First-principles data

Task: estimate the DFT-r2SCAN result for LiMgRhF6 (P42nm).
Answer: density 4.19 g cm⁻³ and cohesive energy Ec 4.37 eV/atom

Q: What does DFT-r2SCAN give for RhPtGa (Pnma, no. 62)?
A: The density is 14.26 g cm⁻³, the energy relative to competing phases is -11 meV per atom, the cohesive energy Ec is 5.20 eV/atom and the DOS(EF) is 0.70 per eV per atom.

Task: estimate the DFT-r2SCAN result for ZrTc4Ge2 (R-3m).
Answer: density 9.32 g cm⁻³, energy relative to competing phases 219 meV per atom, cohesive energy Ec 5.67 eV/atom and DOS(EF) 0.78 per eV per atom

Q: What does DFT-r2SCAN give for BaCH4 (Pnma, no. 62)?
A: The density is 3.44 g cm⁻³, the energy relative to competing phases is 102 meV per atom and the cohesive energy Ec is 3.49 eV/atom.

Task: estimate the DFT-r2SCAN result for Sr4NiOsO8 (Cmmm, no. 65).
Answer: density 6.34 g cm⁻³, energy relative to competing phases -2 meV per atom, cohesive energy Ec 5.40 eV/atom and DOS(EF) 0.14 per eV per atom

Task: estimate the DFT-r2SCAN result for PdPt2Ag12Au21 (P-3m1).
Answer: density 15.92 g cm⁻³, energy relative to competing phases 27 meV per atom, cohesive energy Ec 3.43 eV/atom and DOS(EF) 0.28 per eV per atom

Task: estimate the DFT-r2SCAN result for Ba2Si2Se (C2/c).
Answer: density 3.76 g cm⁻³, energy relative to competing phases 141 meV per atom and cohesive energy Ec 4.28 eV/atom

Task: estimate the DFT-r2SCAN result for IrCuGa2 (Cmme, no. 67).
Answer: density 12.08 g cm⁻³, energy relative to competing phases 13 meV per atom, cohesive energy Ec 4.53 eV/atom and DOS(EF) 0.10 per eV per atom

Task: estimate the r²SCAN+U result for WSi2O6 (C2/c).
Answer: density 4.93 g cm⁻³ and energy relative to competing phases 72 meV per atom

Task: estimate the DFT-r2SCAN result for YInWO6 (P2/c).
Answer: density 7.31 g cm⁻³ and cohesive energy Ec 6.20 eV/atom

Q: What does r²SCAN+rVV10 give for Ca3Ru2O7 (Cmc21)?
A: The density is 5.02 g cm⁻³, the energy relative to competing phases is 11 meV per atom, the cohesive energy Ec is 5.64 eV/atom and the DOS(EF) is 0.30 per eV per atom.

Q: What does DFT-r2SCAN give for Ni5RuPt5Cu (Pmmm, no. 47)?
A: The density is 15.13 g cm⁻³, the energy relative to competing phases is 50 meV per atom, the cohesive energy Ec is 5.23 eV/atom and the DOS(EF) is 0.86 per eV per atom.

Task: estimate the DFT-r2SCAN result for GdMg11GaSi11O36 (Pm, no. 6).
Answer: density 4.53 g cm⁻³ and cohesive energy Ec 5.79 eV/atom

Task: estimate the r²SCAN+rVV10 result for Cs2PtTe2S (P21/m, no. 11).
Answer: density 5.85 g cm⁻³, energy relative to competing phases 11 meV per atom and cohesive energy Ec 3.56 eV/atom

Task: estimate the DFT-PBEsol result for Y2CdGa3Ge (P-3m1, no. 164).
Answer: density 6.51 g cm⁻³ and DOS(EF) 0.37 per eV per atom

Task: estimate the r²SCAN+U+rVV10 result for WMoO6 (P-1, no. 2).
Answer: density 6.16 g cm⁻³ and energy relative to competing phases 0 meV per atom

As measured, Y2Si2O7 (phase not stated) has a density of 4.06 g/cm³.
Task: estimate the r²SCAN+rVV10 result for Y2Si2O7 (C2, no. 5).
Answer: density 4.26 g cm⁻³, energy relative to competing phases 72 meV per atom and cohesive energy Ec 6.96 eV/atom

In experiments on NiS (P63/mmc), the density is 5.5 g/cm³ (NiAs type). In experiments on NiS (phase not stated), the cohesive energy is 797 kJ/mol (heats of formation).
Q: What does DFT-r2SCAN give for alpha-NiS?
A: The density is 5.35 g cm⁻³, the energy relative to competing phases is -28 meV per atom and the cohesive energy Ec is 4.27 eV/atom.

In the lab, KMnO4 (Pnma) shows a density of 2.703 g/cm³ (293 K).
Task: estimate the r²SCAN+U result for KMnO4 (Pnma).
Answer: density 2.80 g cm⁻³ and energy relative to competing phases 105 meV per atom

Task: estimate the DFT-r2SCAN result for Cs6RhPd23Te12 (Cm).
Answer: density 7.63 g cm⁻³, energy relative to competing phases 37 meV per atom, cohesive energy Ec 3.60 eV/atom and DOS(EF) 0.47 per eV per atom

Q: What does DFT-r2SCAN give for AgSbSiO5 (Pnna)?
A: The density is 5.21 g cm⁻³, the energy relative to competing phases is 30 meV per atom and the cohesive energy Ec is 4.86 eV/atom.

Task: estimate the DFT-r2SCAN result for La2GaAlO6 (C2/m).
Answer: density 6.89 g cm⁻³ and cohesive energy Ec 6.42 eV/atom

Task: estimate the DFT-r2SCAN result for RuIr2Zn9 (P63/mmc, no. 194).
Answer: density 10.96 g cm⁻³, energy relative to competing phases 43 meV per atom, cohesive energy Ec 3.02 eV/atom and DOS(EF) 0.39 per eV per atom

Q: What does DFT-r2SCAN give for W5Si6 (I4/mmm, no. 139)?
A: The density is 11.87 g cm⁻³, the energy relative to competing phases is 4 meV per atom, the cohesive energy Ec is 6.42 eV/atom and the DOS(EF) is 0.23 per eV per atom.